At the ωB97X-D3(BJ) level, gaseous HfCl2(OMe)2⁻ (doublet, anion of: dichlorodimethoxohafnium) shows a vibrational zero-point energy of 2.292 eV.
At the optB88-vdW//rev-vdW-DF2 level, the elementary step CH₂C(C)CH* + O* → CHC(C)CH* + OH* on Mo(111) (remark: not checked against measurements) shows a Δ_rE for separately adsorbed species of 0.48 eV.
According to scalar-relativistic Hartree-Fock, an isolated pair of neutral H and Cd atoms (lowest electronic state found, relative to the separate atoms) (remark: not checked against measurements) has an interaction energy at a separation of 0.6 Å of 62.07 eV, an interaction energy at a separation of 0.7 Å of 36.71 eV, an interaction energy at a separation of 0.8 Å of 22.58 eV, an interaction energy at a separation of 0.9 Å of 14.10 eV, an interaction energy at a separation of 1 Å of 8.724 eV and an interaction energy at a separation of 1.1 Å of 5.210 eV.
At the B3LYP-D4/C-PCM level, the aqueous cleavage of the Si-O bond of Si(OSiH3)2(SiH3)-OSiH3 (a cluster model of silicon's native oxide) by water (3 further explicit waters, in pure water, associative path) (remark: this method missed its lab check) shows a Gibbs free energy at 25 °C of the upper point relative to the lower point (points taken from the ωB97M-V barrier) of 104.1 kJ mol⁻¹.
According to HSE06 on r2SCAN geometries, an In atom (bonded to 5 O; 2.62 Å from the defect) at interstitial H (charge +1; as a hydroxyl; nearest metals Zn at 2.4 Å, Zn at 2.5 Å, In at 2.6 Å, In at 2.7 Å and In at 2.9 Å) in amorphous In-Zn oxide (In:Zn = 2:1) (remark: such values missed their lab check, which had only other elements; a learned potential made the glass) has a ¹¹⁵In quadrupolar coupling constant C_Q of 205 MHz.
At the HSE06 (partly with r2SCAN force constants) + T-matrix and Boltzmann transport level, Zn in an interstitial position in 4H-carborundum (4H polytype, charge +2, no free-carrier scattering, 1e20 defects/cm³, averaged over directions) (remark: the same calculation in r2SCAN missed its lab check on dopants that give free carriers; the defect's scattering is probably a little low) shows a lattice thermal conductivity reduction at 300 K of 62 % and an added lattice thermal resistivity Δ(1/κ_L) at 300 K of 3.4 m K/kW.
At the transition-state theory on optB88-vdW//r2SCAN+rVV10 level, the reaction [C4H12NSi]* + Ru(tmm)(CO)3 → [C4H12NSi]Ru(tmm)(CO)2* + CO (Ru(tmm)(CO)3 = tricarbonyl(trimethylenemethane)ruthenium) at a full inhibitor layer of bis(dimethylamino)dimethylsilane (bound by SiMe2(NMe2)2 + H* → SiC4H12N* + C2H7N; 1.8 per nm²) on amorphous Al₂O₃ surface with an OH density of 7.2 nm⁻² (1.11 nm² cell, gas at 10 Pa) (remark: not checked against measurements; an unconfirmed saddle; one patch of a glass that a learned potential made; the slab has a lower form; with estimated vibrations) shows an Arrhenius E_a of the reaction from the adsorbed state at 250 °C of 1.94 eV, a base-10 logarithm of the unimolecular rate constant from the adsorbed state in s⁻¹ at 250 °C of -6.8, a log10 of the reverse rate constant in s⁻¹ at 250 °C of 6.8 and a log10 of the probability of reaction per gas-surface collision at 250 °C of -18.5.
At the PBE0-D3(BJ)//ωB97X-D3(BJ) level, the gas-phase dissociative ionization e⁻ + SiMe3(OiPr) → SiMe2(OiPr)⁺ + CH3 + 2 e⁻ (remark: not checked against measurements) shows a reaction threshold energy from thermochemistry at 0 K of 9.69 eV.
According to harmonic transition-state theory on RPBE//rev-vdW-DF2, TiBr₄* → TiBr₃* + Br* on Si-terminated TiSi(210) (b < c < a) has a log10 of the forward rate constant in s⁻¹ at 200 °C of 12.5, a log10 of the forward rate constant in s⁻¹ at 300 °C of 12.5, a log10 of the forward rate constant in s⁻¹ at 400 °C of 12.5, a log10 of the site-normalized backward rate constant in s⁻¹ at unit coverages, 300 °C of 7.3 and a log₁₀ of the surface reaction probability per collision from the gas phase at 300 °C of -0.1.
According to TASK, a Ga dangling-bond centre with two As and one O neighbours near the interface of Al₂O₃ and cation-terminated In₀.₅Ga₀.₅As(001) (0.4 Å into the In0.5Ga0.5As from interface 1, the upper cation-terminated (001) face of In0.5Ga0.5As against Al2O3) (remark: one site in one model; shallow levels aren't counted) has a thermodynamically stable charge state for E_F at the In₀.₅Ga₀.₅As valence band maximum of 1 e and a lowest-energy charge state with the Fermi level at the In₀.₅Ga₀.₅As CBM of 0.00 e.
According to optB88-vdW//rev-vdW-DF2, HCO* on mixed Ru/Si-terminated RuSi(110) (CsCl structure) (remark: the same calculation in rev-vdW-DF2 missed its lab check) has an energy of formation from CH₄(g), H₂O(g) and H₂(g) of 1.65 eV.
According to HSE06 on r2SCAN geometries, an O atom (bonded to 1 In and 2 Ga; to 2 Ga and 1 Zn without the defect; 3.45 Å from the defect) at interstitial H (charge -1; as a hydroxyl; nearest metals Ga at 2.2 Å, Zn at 2.4 Å, In at 2.7 Å, Ga at 2.8 Å and Zn at 2.9 Å) in low-density a-InGaZnO₄ (ρ = 5.53 g/cm³) (remark: such values missed their lab check; a learned potential made the glass; metals trap two of the electrons, and in HSE06 such forms are almost never as stable as charge +1; includes a lasting rearrangement of the glass; the sign means little, as η is near 1) has a C_Q(¹⁷O) of 5.47 MHz.
According to ωB97X-D3(BJ), gaseous GeMe3(NHMe) (name: trimethyl(methylamino)germane) has a distance from the Ge centre to the nearest ligand C atom of 1.947 Å, a longest center-to-ligand Ge–C distance of 1.957 Å, a Ge-N internuclear distance of 1.849 Å, a smallest angle subtended at germanium by two bonded carbon atoms of 109 deg, a widest angle at germanium between two Ge–C bonds of 112 deg and a minimum C-Ge-N angle of 106 deg.
At the HSE06 on r2SCAN geometries level, an O atom (bonded to 3 In and 1 Ga; 2.51 Å from the defect) at interstitial H (charge -1; as H on metal; nearest metals In at 1.9 Å, In at 2.0 Å, Ga at 2.8 Å, Ga at 3.0 Å and In at 3.1 Å) in amorphous oxide with a metal composition of In:Ga:Zn = 10:1:1 (remark: such values missed their lab check; a learned potential made the glass; usually not the lowest form at this charge; the sign means little, as η is near 1) shows a C_Q(¹⁷O) of 2.52 MHz.
At the r2SCAN + harmonic transition-state theory level, a-Al₂O₃/a-In₃GaZn₂O₈ interface with a nearby oxygen vacancy (2.1 Å into the amorphous Al2O3 from interface 2, total charge +1, reaction: H in the O vacancy → the vacancy + H on a nearby anion) (remark: one path at one site in one model; only H's modes are counted, with one too many at the saddle; no tunnelling; not checked against measurements) shows a k_H/k_D for the forward reaction at 125 °C of 0.8 and a k_H/k_D for the forward reaction at 400 °C of 0.9.
According to r2SCAN+rVV10, N₂H₄ on the hydroxylated (001) facet of anatase-phase TiO₂ carrying 4.7 terminal OH groups per nm² (coverage 0.78 per nm², intact) (remark: the real surface's reconstruction is left out) has a min. d(N–Ti), adsorbate N to surface Ti of 2.39 Å, a largest change in N–N bond distance upon adsorption of -0.007 Å and a largest change in d(N–H) from the free to the adsorbed molecule of 0.005 Å.
According to PBEsol, the band of the skeletal bend at C bonded to three C and Hf (mixed with the C-C stretch of CH3 bonded to C; 4 modes per cell) at the reacting site after the step O-H* + Hf(MeCp)2Me(OMe) → O-Hf(MeCp)2(OMe)* + CH4 on OH-terminated α-cristobalite SiO₂(101) with 4.9 single Si-OH groups per nm² (1.6 nm² cell) (remark: such values missed their lab check in r2SCAN+rVV10; the product may have lower forms) has an ω_harm (intensity-weighted mean) of 618 cm⁻¹.
According to harmonic transition-state theory on r2SCAN+rVV10//rev-vdW-DF2, the dissociation of adsorbed CH₂CCCHCHC into adsorbed CHCCCHCHC and H on the Al/Ir-terminated IrAl(110) surface (remark: the same calculation in rev-vdW-DF2 missed its lab check on barriers) has a log10 of the forward rate constant in s⁻¹ at 200 °C of 1.5, a log10 of the forward rate constant in s⁻¹ at 300 °C of 3.5, a log10 of the forward rate constant in s⁻¹ at 400 °C of 5.0 and a log10 of the site-normalized backward rate constant in s⁻¹ at unit coverages, 300 °C of 1.4.
At the PBE0-D3(BJ)//ωB97X-D3(BJ) level, gaseous Rh(NH3) (name: amminerhodium) shows an electronic spin-state splitting E_quartet − E_doublet of 0.32 eV.
According to LAK on r2SCAN geometries, an O atom (bonded to 2 In and 1 Ga; 2.46 Å from the defect) at an O vacancy holding two H (charge 0; as two H on metals; the missing O was bonded to 4 In; nearest metals In at 1.9 Å, In at 2.2 Å, In at 2.4 Å, In at 2.4 Å and Ga at 3.4 Å) in amorphous oxide with a metal composition of In:Ga:Zn = 3:1:2 (remark: such values missed their lab check; a learned potential made the glass) has a C_Q(¹⁷O) of 3.87 MHz.
According to optB88-vdW//rev-vdW-DF2, the reaction SiF3* → SiF2* + F* on Co/Si-terminated CoSi(100) (remark: the same calculation in rev-vdW-DF2 missed its lab check) has a barrier height from the adsorbed reactant to the transition state of 0.70 eV.
At the rev-vdW-DF2 level, N₂H₄ on CH₂CHCH₂/Rh(111) at a precoverage of 2.0 CH₂CHCH₂/nm² (1.01 nm² cell) shows a minimum bond length from adsorbed-species nitrogen to surface rhodium of 2.12 Å, an intramolecular N–H bond length of the adsorbed species of 1.03 Å and a N-N bond length of the adsorbed species of 1.46 Å.
According to ωB97X-D3(BJ), the abstraction SiH₂(CH₃)₂(g) + Br(g) → SiH(CH₃)₂(g) + HBr(g) has a length of the reacting Si–H bond in the first reactant of 1.49 Å, a Mayer bond order (MBO) of the reactive Si–H bond in the first reactant of 0.95 and a Hirshfeld charge q_Si in reactant 1 of 0.34 e.
According to ωB97X-D3(BJ), gaseous MgCl(NH2)⁻ (doublet, anion of: amidochloromagnesium) has a Hirshfeld partial charge on magnesium of -0.02 e, a Hirshfeld partial charge on chlorine of -0.52 e, a Hirshfeld charge on the NH2 ligand of -0.46 e, a Hirshfeld ρ_s(Mg) of 0.89, a Hirshfeld ρ_s(Cl) of 0.05 and a net spin population on the amido moiety in the Hirshfeld scheme of 0.06.
At the DD-r2SCAN level, an Ag substitutional on Ga in beta-gallium sesquioxide (in its lowest form at each charge) (remark: not checked against measurements) shows a relaxation volume at charge -1, Fermi level at the top of the valence band of 10.0 Å³ and a trace of the relaxation volume tensor for q = -1, E_F at the CBM of 2.9 Å³.
At the PBE0-D3(BJ) level, the gas-phase reaction Zr(OMe)3(OEt) → Zr(OH)(OMe)3 + C2H4 shows a magnitude of the imaginary vibrational frequency at the first-order saddle point of 1980 cm⁻¹, a length of the C-H bond being cleaved at the first-order saddle point of 1.410 Å, a length of the O-C bond being cleaved at the first-order saddle point of 1.854 Å and a d(O-H) of the forming bond in the transition state of 1.247 Å.
At the HSE06 on r2SCAN geometries level, an O atom (bonded to 1 In and 2 Ga; 3.31 Å from the defect) at an O vacancy holding one H (charge -1; as H on metal; the missing O was bonded to 3 Ga; nearest metals Ga at 1.6 Å, In at 1.8 Å, Ga at 2.1 Å, Ga at 3.1 Å and Ga at 3.4 Å) in amorphous In-Ga mixed oxide with a molar In-to-Ga ratio of 1:5 (remark: such values missed their lab check; a learned potential made the glass; metals trap two of the electrons, and in HSE06 such forms are almost never as stable as charge +1) shows a C_Q(¹⁷O) of 5.11 MHz.
At the ωB97X-D3(BJ) level, gaseous NBr⁺ (doublet, cation of: nitrogen monobromide) shows a Hirshfeld partial charge on nitrogen of 0.21 e, a Hirshfeld partial charge on bromine of 0.79 e, a Hirshfeld ρ_s(N) of 0.81 and a Hirshfeld ρ_s(Br) of 0.19.
According to PBE0-D3(BJ)//ωB97X-D3(BJ), the gas-phase dissociative ionization e⁻ + Ru(CO)4(PF3) → Ru(CO)4⁺ + PF3 + 2 e⁻ (remark: not checked against measurements) has a reaction threshold energy from thermochemistry at 0 K of 8.98 eV.
At the r2SCAN + Boltzmann transport with a constant mean free path level, Heusler Ag₂InLi (r2SCAN structure) (remark: not checked against measurements) shows a transverse ordinary magnetoresistance Δρ/ρ_0 (three-axis mean, B × mean free path = 100 T·nm) of 0.83 %, a transverse ordinary magnetoresistance Δρ/ρ_0 (three-axis mean, B × mean free path = 1000 T·nm) of 21 %, an ordinary (orbital) longitudinal magnetoresistance averaged over three axes at a field–mean-free-path product of 100 T nm of 0.32 % and an ordinary (orbital) longitudinal magnetoresistance averaged over three axes at a field–mean-free-path product of 1000 T nm of 9.6 %.
At the r2SCAN+rVV10 level, Sb adatom on a freestanding InSe monolayer (remark: not checked against measurements) shows a charge-neutral formation energy relative to the elemental solid of Sb of 2.55 eV.
According to ωB97M-V/C-PCM//B3LYP-D4, the NH₃-promoted aqueous-phase hydrolysis of the In-P linkage in the In(OH)₂(H₂O)-PH₂ cluster representing InP (3 further explicit waters, etchant at 1 mol/L, hydrolysis) (remark: this method missed its lab check; includes the metal's uptake of water; the metal may hold too few waters) has a ΔG(separated reactants → reactant complex) at 25 °C of -24.2 kJ mol⁻¹, a G_rel of the first TS (H transfer) at 25 °C, referenced to the free reactants of 71.2 kJ mol⁻¹, a free energy ΔG of the uncleaved intermediate (no group other than water added to the metal) measured from the separate reactants at 25 °C of 20.1 kJ mol⁻¹ and a ΔG_PC relative to isolated reactants (T = 25 °C) of 14.4 kJ mol⁻¹.